Simulation summary

Ba5Nb2O9(O2) in C2/c, electrons
functional: HSE06+SOC
Seebeck coefficient (1e+18 cm⁻³ doping, 900 K): -708 uV/K
Seebeck coefficient (1e+19 cm⁻³ doping, 900 K): -510 uV/K
Seebeck coefficient (1e+20 cm⁻³ doping, 900 K): -313 uV/K
Seebeck coefficient (1e+21 cm⁻³ doping, 900 K): -129 uV/K

YNbN2 in P63/mmc, valence-band holes
functional: r2SCAN+SOC
remark: The undoped crystal's own electrons and holes change the coefficient by 10 μV/K or more up to 10¹⁸ per cm³ at 300 K, up to 10¹⁹ at 600 K and up to 10²⁰ at 900 K, and the second set's often at heavier doping and lower temperature too. Those values hang on the gap, and on giving electrons and holes the same relaxation time. r2SCAN usually makes a gap too narrow. HSE06 gives these bands a gap of 0.35 eV
Seebeck coefficient (1e+18 cm⁻³ doping, 900 K): 1 uV/K

Mg5Te4Se in P3m1, electrons
functional: HSE06+SOC
Seebeck coefficient (1e+18 cm⁻³ doping, 900 K): -437 uV/K
Seebeck coefficient (1e+19 cm⁻³ doping, 900 K): -239 uV/K
Seebeck coefficient (1e+20 cm⁻³ doping, 900 K): -67 uV/K

zinc(II) sulfide (ZnS) in P3m1, valence-band holes
functional: r2SCAN+SOC
Seebeck coefficient (1e+18 cm⁻³ doping, 900 K): 732 uV/K
Seebeck coefficient (1e+19 cm⁻³ doping, 900 K): 534 uV/K
Seebeck coefficient (1e+20 cm⁻³ doping, 900 K): 337 uV/K
Seebeck coefficient (1e+21 cm⁻³ doping, 900 K): 156 uV/K

molybdenum sulfoselenide (MoSeS) in P-6m2, valence-band holes
functional: r2SCAN+SOC
remark: The undoped crystal's own electrons and holes change the coefficient by 10 μV/K or more up to 10¹⁸ per cm³ at 600 K and up to 10¹⁹ at 900 K, and the second set's often at heavier doping and lower temperature too. Those values hang on the gap, and on giving electrons and holes the same relaxation time. r2SCAN usually makes a gap too narrow. HSE06 gives these bands a gap of 0.97 eV
Seebeck coefficient (1e+18 cm⁻³ doping, 900 K): 8 uV/K

BaMg2Sn2 in P4/nmm, electron carriers
functional: r2SCAN+SOC
remark: The undoped crystal's own electrons and holes change the coefficient by 10 μV/K or more up to 10²⁰ per cm³ at 300 K, up to 10²⁰ at 600 K and up to 10²¹ at 900 K, and the second set's often at heavier doping and lower temperature too. Those values, of which some even have their sign reversed, hang on the overlap, and on giving electrons and holes the same relaxation time. r2SCAN can close a real gap. HSE06 gives these bands no gap
Seebeck coefficient (1e+20 cm⁻³ doping, 900 K): 0 uV/K

33R-carborundum in R3m, electron carriers
functional: HSE06+SOC
Seebeck coefficient (1e+18 cm⁻³ doping, 900 K): -655 uV/K
Seebeck coefficient (1e+19 cm⁻³ doping, 900 K): -457 uV/K
Seebeck coefficient (1e+20 cm⁻³ doping, 900 K): -263 uV/K
Seebeck coefficient (1e+21 cm⁻³ doping, 900 K): -95 uV/K

MgS in R3m, electrons
functional: HSE06+SOC
Seebeck coefficient (1e+19 cm⁻³ doping, 900 K): -276 uV/K
Seebeck coefficient (1e+20 cm⁻³ doping, 900 K): -114 uV/K

alpha-V2O5 in Pmmn, holes
functional: HSE06+SOC
Seebeck coefficient (1e+19 cm⁻³ doping, 900 K): 642 uV/K
Seebeck coefficient (1e+20 cm⁻³ doping, 900 K): 444 uV/K
Seebeck coefficient (1e+21 cm⁻³ doping, 900 K): 252 uV/K

strontium zinc tantalate (Sr3ZnTa2O9) in P-3m1, valence-band holes
functional: HSE06+SOC
Seebeck coefficient (1e+18 cm⁻³ doping, 900 K): 875 uV/K
Seebeck coefficient (1e+19 cm⁻³ doping, 900 K): 677 uV/K
Seebeck coefficient (1e+20 cm⁻³ doping, 900 K): 478 uV/K
Seebeck coefficient (1e+21 cm⁻³ doping, 900 K): 280 uV/K

magnesia (MgO) in P63/mmc, valence-band holes
functional: HSE06+SOC
Seebeck coefficient (1e+18 cm⁻³ doping, 900 K): 832 uV/K
Seebeck coefficient (1e+19 cm⁻³ doping, 900 K): 633 uV/K
Seebeck coefficient (1e+20 cm⁻³ doping, 900 K): 436 uV/K
Seebeck coefficient (1e+21 cm⁻³ doping, 900 K): 245 uV/K

LaPdP in P63/mmc, valence-band holes
functional: r2SCAN+SOC
remark: The undoped crystal's own electrons and holes change the coefficient by 10 μV/K or more up to 10²⁰ per cm³ at 300 K, up to 10²¹ at 600 K and up to 10²¹ at 900 K, and the second set's often at heavier doping and lower temperature too. Those values, of which some even have their sign reversed, hang on the overlap, and on giving electrons and holes the same relaxation time. r2SCAN can close a real gap. HSE06 gives these bands no gap
Seebeck coefficient (1e+18 cm⁻³ doping, 900 K): -6 uV/K
Seebeck coefficient (1e+19 cm⁻³ doping, 900 K): -6 uV/K

MgNiO3 in R-3, holes
functional: HSE06+SOC
remark: The holes are so heavy that they may hop rather than move in bands, which the calculation assumes
Seebeck coefficient (1e+18 cm⁻³ doping, 900 K): 931 uV/K
Seebeck coefficient (1e+19 cm⁻³ doping, 900 K): 733 uV/K
Seebeck coefficient (1e+20 cm⁻³ doping, 900 K): 534 uV/K
Seebeck coefficient (1e+21 cm⁻³ doping, 900 K): 335 uV/K

Cs3PtH5 in P4/mbm, valence-band holes
functional: HSE06+SOC
Seebeck coefficient (1e+21 cm⁻³ doping, 900 K): 84 uV/K

Ba3ScTe5 in P63/mcm, electron carriers
functional: HSE06+SOC
Seebeck coefficient (1e+21 cm⁻³ doping, 900 K): 9 uV/K

Bi4GeSe7 in P-3m1, electrons
functional: HSE06+SOC
Seebeck coefficient (1e+18 cm⁻³ doping, 900 K): -82 uV/K

BaAl2Ti2O8 in P-3, electron carriers
functional: HSE06+SOC
remark: The electrons are so heavy that they may hop rather than move in bands, which the calculation assumes
Seebeck coefficient (1e+18 cm⁻³ doping, 900 K): -876 uV/K
Seebeck coefficient (1e+19 cm⁻³ doping, 900 K): -678 uV/K
Seebeck coefficient (1e+20 cm⁻³ doping, 900 K): -479 uV/K
Seebeck coefficient (1e+21 cm⁻³ doping, 900 K): -280 uV/K

lapieite (CuNiSbS3), valence-band holes
functional: r2SCAN+SOC
remark: The undoped crystal's own electrons and holes change the coefficient by 10 μV/K or more up to 10¹⁹ per cm³ at 600 K and up to 10²⁰ at 900 K, and the second set's often at heavier doping and lower temperature too. Those values hang on the gap, and on giving electrons and holes the same relaxation time. r2SCAN usually makes a gap too narrow
Seebeck coefficient (1e+18 cm⁻³ doping, 900 K): 33 uV/K

AgCu2PS4 in I-42m, valence-band holes
functional: HSE06+SOC
Seebeck coefficient (1e+18 cm⁻³ doping, 900 K): 818 uV/K
Seebeck coefficient (1e+19 cm⁻³ doping, 900 K): 620 uV/K
Seebeck coefficient (1e+20 cm⁻³ doping, 900 K): 421 uV/K
Seebeck coefficient (1e+21 cm⁻³ doping, 900 K): 224 uV/K

Ba2CaPd3O6 in Fmmm, electron carriers
functional: HSE06+SOC
Seebeck coefficient (1e+18 cm⁻³ doping, 900 K): -812 uV/K
Seebeck coefficient (1e+19 cm⁻³ doping, 900 K): -614 uV/K
Seebeck coefficient (1e+20 cm⁻³ doping, 900 K): -415 uV/K
Seebeck coefficient (1e+21 cm⁻³ doping, 900 K): -215 uV/K

palladinite (palladium monoxide), electron carriers
functional: HSE06+SOC
Seebeck coefficient (1e+18 cm⁻³ doping, 900 K): -240 uV/K
Seebeck coefficient (1e+19 cm⁻³ doping, 900 K): -471 uV/K
Seebeck coefficient (1e+20 cm⁻³ doping, 900 K): -289 uV/K
Seebeck coefficient (1e+21 cm⁻³ doping, 900 K): -117 uV/K

FeTa2S6 in Cm, valence-band holes
functional: HSE06+SOC
Seebeck coefficient (1e+18 cm⁻³ doping, 900 K): 765 uV/K
Seebeck coefficient (1e+19 cm⁻³ doping, 900 K): 567 uV/K
Seebeck coefficient (1e+20 cm⁻³ doping, 900 K): 370 uV/K
Seebeck coefficient (1e+21 cm⁻³ doping, 900 K): 185 uV/K

rubidium hexafluoronickelate(IV) (Rb2NiF6) in Fm-3m, valence-band holes
functional: HSE06+SOC
remark: The holes are so heavy that they may hop rather than move in bands, which the calculation assumes
Seebeck coefficient (1e+18 cm⁻³ doping, 900 K): 956 uV/K
Seebeck coefficient (1e+19 cm⁻³ doping, 900 K): 757 uV/K
Seebeck coefficient (1e+20 cm⁻³ doping, 900 K): 559 uV/K
Seebeck coefficient (1e+21 cm⁻³ doping, 900 K): 361 uV/K

Ge2AsS2 in C2/m, valence-band holes
functional: r2SCAN+SOC
remark: The undoped crystal's own electrons and holes change the coefficient by 10 μV/K or more up to 10²¹ per cm³ at 300 K, up to 10²¹ at 600 K and up to 10²¹ at 900 K, and the second set's often at heavier doping and lower temperature too. Those values hang on the overlap, and on giving electrons and holes the same relaxation time. r2SCAN can close a real gap. HSE06 gives these bands no gap
Seebeck coefficient (1e+21 cm⁻³ doping, 900 K): 6 uV/K